crystal	space group	method	result
KNiCoSe$_3$	C222$_1$	r²SCAN	magnetic moment 0.00 μB per atom
Ca$_2$EuUN$_4$	I4/mmm	r²SCAN	B$_0$ 124 GPa
AgTiO$_2$F	I2$_1$2$_1$2$_1$	HSE06+D3	magnetic moment 0.00 μB per atom
LiSrBi	P4/nmm	r²SCAN	atomic volume 29.4 Å³ per atom